Calculated properties

- bare Ag(111), ordered monolayer of the thiol C11H22S (R-SH → RS* + ½ H2, R = undec-10-enyl): r2SCAN+rVV10 on rev-vdW-DF2 geometries (remark: this kind of calculation missed its lab check; without the metal adatoms that real thiolates bind) packing density with the lowest energy per molecule (out of 3.97, 4.63 and 5.56) 4.63 molecules/nm²
- amorphous multicomponent oxide with In, Ga and Zn cations in a mole ratio of 1:1:2, Zn atom (bonded to 5 O; 2.00 Å from the defect) at an O vacancy with one H 4.3 Å away (charge -1; as H on metal; the missing O was bonded to 2 In and 2 Zn; the metals nearest to the vacant site are In at 1.7 Å, Zn at 1.9 Å, Zn at 2.0 Å, Zn at 2.6 Å and Zn at 3.3 Å): LAK on r2SCAN geometries (remark: such values missed their lab check; a learned potential made the glass; it may ionize in a larger cell; metals trap two of the electrons, and in HSE06 such forms are almost never as stable as charge +1; includes a lasting rearrangement of the glass) quadrupole coupling C_Q of ⁶⁷Zn -15.2 MHz
- amorphous multicomponent oxide with In, Ga and Zn cations in a mole ratio of 1:2:1, Ga atom (bonded to 4 O; 3.77 Å from the defect) at interstitial H (charge +1; as a hydroxyl; nearest metals In at 2.6 Å, Zn at 2.7 Å, In at 2.8 Å, Zn at 2.9 Å and In at 3.0 Å): r2SCAN (remark: not checked against measurements; a learned potential made the glass; without the cell's charged background, about 0.2 eV higher per unit of positive charge; with the core hole its sign may differ) initial-state Ga 1s binding-energy shift (relative to its element's mean in the defect-free film) -0.07 eV, initial-state Ga 1s binding-energy shift (relative to the same atom without the defect) 0.00 eV
- transition state of the gas-phase oxidative addition NbHCp2 + NH3 → NbH2(NH2)Cp2, on the singlet potential energy surface: ωB97X-D3(BJ) magnitude of the imaginary frequency 1282 cm-1, total Hirshfeld charge on the first reactant's atoms 0.18 e
- La2Si2O7 (amorphous), reaction Si-O + NH3 → Si-NH2 + H-O of one molecule with one Si-O bond, at a representative 1.61 Å Si–O bond, with the attacked Si coordinated by 4 O, and the leaving O by 1 Si and 2 La at 95° and 139° to that bond: r2SCAN+rVV10 (remark: barely checked against measurements; a learned potential made the glass; other bonds change too; probably about 0.2 eV too low, to judge by coupled cluster on molecules; the search is unsure in glasses with a metal; the attacked bond doesn't fully break) transition-state energy (relative to the free gas and the empty glass) 2.21 eV
- one Sn atom on suspended single-layer 1H-WS2 with a vacancy cluster of one W plus its six nearest-neighbour S atoms: HSE06+rVV10 on r2SCAN+rVV10 geometries (remark: the same calculation in r2SCAN+rVV10 missed its lab check; the empty opening is metastable) binding energy (at its deepest site, against the free atom, positive if bound) 8.09 eV, energy relative to an adatom on the pristine sheet (at its deepest site) -7.10 eV
- HCOOH* → CHOH* + O* step on the (0001) facet of Ru precovered with 1.3 hfac per nm², 1.59 nm² cell, hfac: hexafluoroacetylacetonate: optB88-vdW//rev-vdW-DF2 (remark: the same calculation in rev-vdW-DF2 missed its lab check on clean surfaces' barriers; an adsorbed state may be short-lived) activation barrier from the adsorbed reactant 0.96 eV
- (0001) surface of β-Si3N4 bearing 6.0 NH2 and 6.0 NH per square nanometer, band of the symmetric N-H stretch of NH2 bonded to Hf (the higher in wavenumber of 2 such; one mode per cell) at the reacting site after the step N-H* + N-Hf(NH2)3* → (N)2Hf(NH2)2* + NH3 (earlier: HfCl4 binds at N-H and loses Cl as HCl, then NH3 replaces the grafted group's Cl with NH2, releasing HCl (three times)), simulation cell of 1.5 nm²: rev-vdW-DF2 (remark: not checked against measurements; the product may have lower forms) infrared intensity (per cell, field normal to the surface) 0.1 km/mol
- Al8As7Sb in F-43m, silicon interstitial defect (Si_i), chemically ordered alloy: DD-RSH-CAM (remark: a lower state may be missing; a further charge may be stable; this method missed its lab check) highest stable charge 2 e, lowest stable charge 0.00 e
- ligand-exchange pathway from BBr(CH2CH3)2 + Zn(C2H5)2 to B(CH2CH3)3 + Zn(C2H5)Br in the gas phase: ωB97X-D3(BJ) reaction entropy at 298 K and 1 bar -21.4 J/(mol K), zero-point contribution to the reaction enthalpy 3.0 kJ/mol
- Si(100)-(2×1), with one Cl on each dimer atom, etch step (*Si)2(*SiCl)CCl + Cl2(g) → (*Si)2CCl2 + *SiCl2 (Cl2 breaking the C-Si dimer bond; C in place of the reacting Si atom), 1.18 nm² cell: r2SCAN+rVV10 zero-point correction to the adsorption energy before reaction 0.02 eV, zero-point correction to the reaction energy (from the separated reactants to the product) 0.06 eV
- Mg3CdTe4 in P-43m, Sc on Cd's site, an ordered alloy: DD-RSH-CAM (remark: this method missed its lab check on levels) zero phonon line (hole capture at charge 0) 2.43 eV, relaxation energy (hole capture at charge 0) 0.36 eV, mean phonon energy (hole capture at charge 0) 24 meV, lower bound on the Huang Rhys factor (hole capture at charge 0) 14.7, classical barrier to nonradiative capture (hole capture at charge 0) 3.02 eV, emission peak if radiative (hole capture at charge 0) 2.07 eV
- wurtzite-type Zn0.67Mg0.33O with strontium substituted on 4.17% of the cation sites, zero stress, single Zn30Mg16Sr2O48 SQS, homogeneous polarization switching via the nonpolar h-BN-like phase: HSE06 on r2SCAN+rVV10 geometries calculated band gap (at the transition state) 3.30 eV
- gaseous PMe2(OiPr), name: isopropoxydimethylphosphine: binary-encounter-Bethe (BEB) theory on Hartree-Fock orbitals with an ωB97M-V threshold (remark: not checked against measurements) total electron-impact ionization cross section at 70 eV 18.4 Å², total electron-impact ionization cross section at 100 eV 18.0 Å², total electron-impact ionization cross section at 200 eV 14.3 Å², total electron-impact ionization cross section at 500 eV 8.36 Å², total electron-impact ionization cross section at 1000 eV 5.07 Å²
- Mn substitution for Mo at the (114)[1-10] symmetric tilt GB in C11b-type MoSi2, ground-state solute position, one solute per 0.81 nm² of boundary: r2SCAN shortest Mn-Si distance from the solute 2.38 Å, shortest Mn-Mo distance from the solute 3.06 Å, Bader charge of the Mn solute 0.20 e, Hirshfeld magnetic moment of the Mn solute 1.94 μB, Voronoi volume of the Mn solute 13.5 Å³
- InGaZnO4 (amorphous, quench rate = 3 K/ps), O atom (bonded to 2 In, 1 Ga and 1 Zn; 3.98 Å from the defect) at interstitial H (charge +1; as a hydroxyl; nearest metals Ga at 2.3 Å, Ga at 2.6 Å, In at 2.8 Å, Zn at 2.9 Å and In at 3.0 Å): HSE06 on r2SCAN geometries (remark: such values missed their lab check; a learned potential made the glass; includes a lasting rearrangement of the glass) quadrupole coupling C_Q of ¹⁷O 3.77 MHz
- rutile GeO2, substitutional palladium on the germanium site (Pd_Ge), charge -1, spin 1/2, about C2h symmetry, nucleus: O with 2 Ge at 1.84 to 1.87 Å and 1 Pd at 1.97 Å, 1.97 Å from the atom with the most spin, mean of 2 alike: r2SCAN on HSE06 geometries quadrupole coupling eQVzz/h of ¹⁷O 8.91 MHz, net spin on the atom (in its Voronoi cell) 0.007 electrons
- Ir-substituting W at the [001] symmetric tilt Σ5 (310) grain boundary in CsCl-type IrAl, areal solute density 1/0.85 nm⁻²: PBEsol (remark: not checked against measurements) segregation energy from a substitutional site in bulk IrAl (negative if bound) (most stable site) -0.35 eV
- amorphous In-Zn oxide (In:Zn = 5:1), O atom (bonded to 2 In and 1 Zn at 1.93 to 2.16 Å), defect-free, quenched sample 5: LAK on r2SCAN geometries (remark: such values missed their lab check; a learned potential made the glass) quadrupole coupling C_Q of ¹⁷O -3.76 MHz
- Pd(111) surface carrying 5.1 adsorbed oxygen atoms per nm², with no termination before adsorption, reaction 1/2 O2(g) → O(surface), cell area 0.79 nm²: r2SCAN+rVV10 (remark: this method missed its lab check; a rebuilt layer, which a real surface needn't reach; its electronic state is in doubt; r2SCAN+rVV10's magnetism here may be an artefact) mean reaction energy (from zero up to this coverage) -1.32 eV, mean reaction energy (from 3.8 per nm² up to this coverage) -1.12 eV
- reaction TiCpCl3* + Si* → TiCpCl2* + SiCl* on Si/Ti-terminated Ti5Si3(0001): r2SCAN+rVV10//rev-vdW-DF2 (remark: the same calculation in rev-vdW-DF2 missed its lab check; run without spin, with rev-vdW-DF2's change with spin added; the program warned about an electronic state) activation barrier from the separately adsorbed reactants 1.61 eV
- lone Mg adatom on stepped Ti(0001) at the B step (triangular microfacet): transition-state theory on r2SCAN+rVV10 with PBEsol's prefactor (remark: this method missed its lab check on barriers; only a scale, as the barrier is under 3 kT) rate per path of hopping along the step's foot (400 °C) 2e+11 s⁻¹
- NiSi2 in Fm-3m, substitutional silver on the nickel site (Ag_Ni), element-rich limits at μi = μi(pure element) or where a vacancy formation energy reaches zero, other compounds neglected: PBEsol on r2SCAN geometries (remark: not checked against measurements) solution energy (Ni-rich, Ag from bulk Ag) 3.51 eV, solution energy (Si-rich, Ag from bulk Ag) 2.15 eV
- AlH(CH3)2* → AlH(CH3)* + CH3* step on a mixed Al/Ni-terminated NiAl(110) slab carrying 3.2 co-adsorbed PF3 per nm², A = 0.94 nm²: r2SCAN+rVV10//rev-vdW-DF2 (remark: this method puts whole depositions too far uphill) reaction energy (each species adsorbed separately) -0.21 eV
- monoclinic HfO2 in P21/c, C on O's site next to Y on Hf's site, charge +3, on the O site with 3 Hf at 2.04 to 2.14 Å, atom: O with 1 C at 1.29 Å, 1 Hf at 2.16 Å and 1 Y at 2.35 Å, 1.3 Å from the defect: r2SCAN Bader charge of O (ground state) -1.27 e, change in the Bader charge of O (from the perfect crystal) 0.02 e
- α-GeSe, ruthenium interstitial defect (Ru_i): DD-RSH-CAM (remark: a lower state may be missing; a charge may not be stable; this method missed its lab check on levels) emission width at 300 K (hole capture at charge 0) 0.29 eV
- wurtzite GaN in P63mc, Li on Ga's site next to Sc on Ga's site, charge 0, spin 1, about Cs symmetry, nucleus: Sc with 4 N at 2.02 to 2.11 Å, part of the defect, 4.61 Å from the atom with the most spin: HSE06 (remark: not checked against measurements; the sign means little, as η is near 1) quadrupole coupling eQVzz/h of ⁴⁵Sc -11.2 MHz, field-gradient asymmetry η 0.92
- amorphous GaZnO_x (Ga/Zn = 1/1), O atom (bonded to 2 Ga and 2 Zn at 1.88 to 2.47 Å), sample 7, generated by quenching, no defect introduced: LAK on r2SCAN geometries (remark: such values missed their lab check; a learned potential made the glass) quadrupole coupling C_Q of ¹⁷O 3.40 MHz
- additional He atom in a-Ti35Al15N50, in one cell, at the highest saddle of the easiest endless path, with nearby atoms N 1.95, N 2.04, Ti 2.18, Ti 2.27, Ti 2.60 Å away, without zero-point energy: RPBE on rescaled r2SCAN geometries (remark: not checked against measurements; for H in metallic glasses such barriers are mostly above the measured ones; a learned potential made the glass) activation energy of permeation (per atom, from He gas) 2.70 eV
- amorphous multicomponent oxide with In, Ga and Zn cations in a mole ratio of 1:4:1, O atom (bonded to 1 In and 2 Ga; 3.64 Å from the defect) at interstitial H (charge -1; as a hydroxyl; nearest metals Ga at 2.3 Å, Zn at 2.6 Å, Ga at 2.6 Å, In at 2.8 Å and Zn at 2.9 Å): r2SCAN (remark: not checked against measurements; a learned potential made the glass; metals trap two of the electrons, and in HSE06 such forms are almost never as stable as charge +1; includes a lasting rearrangement of the glass; without the cell's charged background, about 0.2 eV higher per unit of positive charge; with the core hole its sign may differ) initial-state O 1s binding-energy shift (relative to its element's mean in the defect-free film) -0.19 eV, initial-state O 1s binding-energy shift (relative to the same atom without the defect) -0.05 eV
- slab of orthorhombic Hf0.5Zr0.5O2 between the (001) faces of two tungsten electrodes, with a further 6.0 O atoms per square nanometre, W atom (bonded to 1 C at 1.92 Å, 2 O at 2.00 to 2.15 Å and 5 W at 2.71 to 3.40 Å; bonded to the added C; 0.3 Å outside the electrode's outer plane that the polarization points towards) at C on O's site (in the electrode's outer plane that the polarization points towards) in a stack: r2SCAN ΔSCF (remark: atoms' shifts narrowly missed their lab check; one small model of the interface; the stack has a lower, rebuilt form; atoms move off their sites) core-level W 4f binding-energy shift (relative to the same atom without the defect) 0.01 eV
- C on Si's site near the interface of SiO2 on 4H-SiC(11-20), 2.0 Å into the amorphous SiO2 from interface 2, at a site bonded to 1 C + 3 O, Fermi level at the VBM of 4H-SiC, against graphite and Si: HSE06 (remark: one site in one model; not converged with the cell's size; not checked against measurements) formation energy (charge -2) 12.89 eV